Simulation summary

* AlAs (space group F-43m), recoiling Al atom, bonded to 4 As, 144-atom cell at 0 K, kicked along [-1 -0.72 0.65], 11° from pointing at a bonded neighbour, on a line that passes 0.5 Å from the As atom 2.4 Å ahead: r²SCAN molecular dynamics max. PKA displacement (E_PKA = 6.91 eV) 0.93 Å, max. PKA displacement (E_PKA = 8.29 eV) 1.05 Å, max. PKA displacement (E_PKA = 9.95 eV) 1.16 Å, max. PKA displacement (E_PKA = 11.9 eV) 1.27 Å, max. PKA displacement (E_PKA = 14.3 eV) 2.23 Å, max. PKA displacement (E_PKA = 17.2 eV) 1.97 Å